First-principles data

With HSE06 hybrid DFT, we obtain for a (100)-oriented surface of TiTa (P4/nmm, #129) (14.7 Å slab) a calculated bandgap energy of 0.00 eV.

With HSE06 hybrid DFT, we obtain for a (112̄0)-oriented surface of Ti₂Ni₃Si₄ (P3̄m1, #164) (5.7 Å slab) a calculated bandgap energy of 0.00 eV.

Calculations on Li₃MoO₃F₃ (R3, #146) with HSE06 hybrid DFT yield a calculated bandgap energy of 5.74 eV.

Calculations on MoPt₂Se₂S₃Te (P1, #1) with MS-B86bl yield a calculated bandgap energy of 0.34 eV.

With HSE06 hybrid DFT, we obtain for a (100)-oriented surface of Ba₃Ge₄ (Immm, #71) (4.2 Å slab) a calculated bandgap energy of 0.00 eV.

Calculations on a (100)-oriented surface of Rb₂RuCl₅Br (I4mm, #107) (7.0 Å slab) with HSE06 hybrid DFT yield a calculated bandgap energy of 1.74 eV.

Calculations on a two-dimensional structure of Pt₃PdSe₈ (R3̄m, #166) (2-layer) with HSE06+D3(BJ) yield a calculated bandgap energy of 0.74 eV.

Calculations on a (001)-oriented surface of lutetium orthoaluminate (Pnma, #62) (10.2 Å slab) with HSEsol yield a calculated bandgap energy of 4.94 eV.

Calculations on Nb₃WMo₂ (Cmmm, #65) with HSEsol yield a calculated bandgap energy of 0.00 eV.

With HSE06 hybrid DFT, we obtain for a (010)-oriented surface of gadolinium scandium oxide (P2₁/m, #11) (7.7 Å slab) a calculated bandgap energy of 4.52 eV.

Calculations on a (010) thin film of La₂OS₂ (about 8 Å thick, orientation given in the ordered crystal's axes, with tellurium in place of the outermost sulfur) with DFT (PBEsol) yield a calculated bandgap energy of 0.57 eV.

With DFT (PBEsol), we obtain for Pd₂PtSn₄ (C2/m, #12) a calculated bandgap energy of 0.00 eV.

With HSE06 hybrid DFT, we obtain for a (101)-oriented surface of ScTi₂Ga₄ (I4/mmm, #139) (8.3 Å slab) a calculated bandgap energy of 0.00 eV.

Calculations on a (111)-oriented surface of VPd₃ (Pm3̄m, #221) (8.9 Å slab) with HSE06 hybrid DFT yield a calculated bandgap energy of 0.00 eV.

With HSE06 hybrid DFT, we obtain for a (101) thin film of Pd₄Ag₃ (~8 Å thick ({771} of the parent cubic lattice), outermost Ag replaced by Zn) a calculated bandgap energy of 0.00 eV.

With vdW-DF-cx, we obtain for a two-dimensional structure of Hf₂Ti₂Se₅Te₃ (Pm, #6) (3-layer) a calculated bandgap energy of 0.00 eV.